DFT results

orthorhombic dicopper sulfate in Fddd; r²SCAN+rVV10; magnetization M: 0.00 Bohr magnetons per atom
triclinic Fe5AsN4 in P1; r²SCAN+rVV10; magnetization M: 0.00 Bohr magnetons per atom
monoclinic FeGa2S5 in P21; r²SCAN+rVV10; magnetization M: 0.00 Bohr magnetons per atom
tetragonal LiZn2CoMn2O8 in P43212; r²SCAN+U (remark: the magnetic order is undecided); magnetization M: 0.00 Bohr magnetons per atom
tetragonal CuCd4O5 in I4/m; r²SCANh (remark: the magnetic order is undecided); magnetization M: 0.00 Bohr magnetons per atom
orthorhombic NbW3O8 in Fmmm; r²SCAN+U (remark: the magnetic order is undecided); magnetization M: 0.08 Bohr magnetons per atom
triclinic Al3TiO6 in P1; r²SCAN+U; magnetization M: 0.00 Bohr magnetons per atom
monoclinic Cu2FeF6 in C2/c; r²SCAN+U; magnetization M: 0.11 Bohr magnetons per atom
rhombohedral Ni2Cu3 in R-3m; r2SCAN (remark: the magnetic order is undecided); magnetization M: 0.00 Bohr magnetons per atom
Ba2Cu2Se3 in Pbam; r2SCAN; magnetization M: 0.00 Bohr magnetons per atom
tetragonal Ca3Fe2C2H in I-4m2; r2SCAN; magnetization M: 0.00 Bohr magnetons per atom
cubic NiNb2N4 in Fd-3m; r2SCAN; magnetization M: 0.00 Bohr magnetons per atom